DFT results

compound & symmetry & method & remark & energy of mixing from BaPdTe and SrPdTe in the I41md structure [meV/atom] \\
\hline
Ba3SrPd4Te4 & No. 5 & PBE0 & doubtful: it includes the strain energy of another functional's geometry & 4.045 \\
BaSr3Pd4Te4 & C2 & optB88-vdW & doubtful: it includes the strain energy of another functional's geometry & 5.191 \\